Computed values

Al1 Fe1 Ga1 O6 Rh1 (P3m1) by HSE06 => calculated E_g (direct) 2.13 eV, volumetric mass density 5.78 g cm⁻³, E_hull (compound itself excluded from the hull) 75 meV atom⁻¹
F2 Te3 Zr2 (P2/m) by r2SCAN+rVV10 => volume 26.9 A^3/atom
barium manganese scandium sulfide BaMnSc₂S₅ (Pbam) by r2SCAN => volumetric mass density 3.63 g cm⁻³, cohesive energy of the solid 5.14 eV/atom
cesium manganese hydride Cs₂MnH₉ (P6₃/mmc) by r2SCAN => bulk modulus 17 GPa
lanthanum cobalt carbide LaCoC (P4₂/mmc) by PBEsol => ΔH_f -0.17 eV/atom
Co1 Fe3 K1 Mg1 O8 (P3) by HSE06 => net magnetic moment μ 0.00 μ_B/atom
Cd3 Fe2 Li5 Mn2 Rb7 Se14 (Cm) by HSE06 => calculated bandgap energy 1.87 eV
BaFeZnP2 (P4/nmm) by r2SCAN => maximum local moment m_max 2.58 Bohr magnetons, μ_0M_s 0.00 T, unsigned degree of spin polarisation at E_F 0.00 %, energy advantage of parallel spin alignment over the best alternative arrangement -299 meV per magnetic atom
F7 Fe3 O1 (P2/m) by r2SCAN+U => shear modulus 48 GPa, modulus of elasticity in tension 126 GPa
perovskite ErScO₃ by HSE06 (remark: 4f levels left out) => calculated E_g (direct) 6.46 eV
calcium cadmium selenide Ca₃CdSe₄ (Pm3̄m) by HSE06 => calculated E_g (direct) 0.62 eV, calculated band gap with SOC 0.41 eV
Sr2Zn2TiN4 (Pbcn) by r2SCAN => volume 14.2 A^3/atom
ordered Cs₁.₅Li₀.₅AgBi (C2/m), (100) face by r2SCAN => specific surface energy 0.22 J m⁻²
As1 Mn1 Nd1 Te1 (Pmmn) by r2SCAN+rVV10 => ΔH_f -1.20 eV/atom
nickel aluminum zirconium nitride NiAl₂ZrN₄ (Pmm2) by r2SCAN => volumetric mass density 4.53 g cm⁻³, E_hull (compound itself excluded from the hull) 356 meV atom⁻¹, cohesive energy of the solid 5.57 eV/atom, density of states at the Fermi energy 0.23 per eV per atom
barium molybdenum arsenide Ba₃Mo₂As₄ (P1̄) by r2SCAN (remark: the magnetic order is undecided) => maximum local moment m_max 0.04 Bohr magnetons, μ_0M_s 0.01 T, unsigned degree of spin polarisation at E_F 9 %
Ta₂₀Os₇Au₃ intermetallic (Amm2) by r2SCAN => ΔH_f -0.28 eV/atom
scandium aluminum niobium telluride ScAlNb₂Te₆ (Cm) by r2SCAN+rVV10 => net magnetic moment μ 0.05 μ_B/atom
lutetium iron ruthenium carbide Lu₂FeRuC₂ (Pmmm) by r2SCAN => volumetric mass density 9.74 g cm⁻³, cohesive energy of the solid 6.10 eV/atom, density of states at the Fermi energy 0.443 per eV per atom
Sc6Ga2BC (Fm-3m) by PBEsol => bulk modulus 95 GPa
BeAl₂O₄ (beryllium aluminum oxide) (Fd3̄m), compare: structure by LDA against the same structure relaxed again => LDA energy relative to the lower-energy structure reported for its trial 53 meV atom⁻¹
MgMn4Ge3 (P63/mmc) by r2SCAN => maximum local moment m_max 3.64 Bohr magnetons, μ_0M_s 0.70 T, unsigned degree of spin polarisation at E_F 27 %, energy advantage of parallel spin alignment over the best alternative arrangement -9 meV per magnetic atom
In2 Sb1 Se5 (P3m1) by r2SCAN+rVV10 => net magnetic moment μ 0.00 μ_B/atom
magnesium titanium selenide MgTi₃Se₆ (C2/m) by r2SCAN+rVV10 => volume 21.5 A^3/atom
cobalt silicide Co₃Si₅ (Cmcm) by r2SCAN => volumetric mass density 5.52 g cm⁻³, cohesive energy of the solid 5.08 eV/atom, density of states at the Fermi energy 0.215 per eV per atom
LiNbO3-type manganese(II) titanate by HSE06 => calculated bandgap energy 3.15 eV
O6 Ru2 Si1 (P2₁) by r2SCAN => volume 11.0 A^3/atom
lithium beryllium carbide Li₂BeC₃ (Pmma) by r2SCAN => net magnetic moment μ 0.00 μ_B/atom
tantalum platinum germanide Ta₄Pt₅Ge₅ (I4̄), start: r²SCAN by GW (G₀W₀@r2SCAN) => calculated bandgap energy 1.42 eV
scandium hafnium sulfide Sc₂HfS₅ (C2/m) by r2SCAN+rVV10 => net magnetic moment μ 0.00 μ_B/atom
manganese vanadium oxide Mn₄VO₅ (I4/m) by r2SCAN+U => bulk modulus 166 GPa
InGe (P-1) by r2SCAN => volumetric mass density 6.27 g cm⁻³, cohesive energy of the solid 3.11 eV/atom, density of states at the Fermi energy 0.23 per eV per atom